Within RPBE, a (100)-oriented surface of SnPb$_2$Se$_3$ in Immm (d$_{slab}$ = 10.7 Å) (remark: doubtful: it includes the strain energy of another functional's geometry) is found to have a surface energy γ of 0.36 J m-2.

Within PBEsol, a (100)-oriented surface of Ti$_4$CN in I$\bar{4}$m2 (d$_{slab}$ = 8.3 Å) is found to have a surface energy γ of 2.03 J m-2.

Within RPBE, a (100)-oriented surface of NiPtSi$_2$ in Pmn2$_1$ (d$_{slab}$ = 5.3 Å) (remark: doubtful: it includes the strain energy of another functional's geometry) is found to have a surface energy γ of 1.40 J m-2.

The (100) surface of Au3CuSn4 in C2/m (10.8 Å film) was studied in SevenNet-l3i5 (machine-learned potential), where its surface energy γ equals 0.58 J m-2.

A (001)-oriented surface of NaCl-type aluminum arsenide (d$_{slab}$ = 13.1 Å) was studied in r2SCAN, where its surface energy γ equals 0.48 J m-2.

Within PBEsol, the (001) surface of rock-salt HfN in Fm-3m (11.3 Å film) is found to have a surface energy γ of 1.68 J m-2.

Within PET-MAD-S 1.6 (machine-learned potential), the (100) surface of WRuO4 in Cmmm (13.6 Å film) is found to have a surface energy γ of 1.51 J m-2.

A (11$\bar{2}$0)-oriented surface of VTiHfN$_3$ in P3m1 (d$_{slab}$ = 4.6 Å) was studied in PBE (remark: doubtful), where its surface energy γ equals 2.47 J m-2.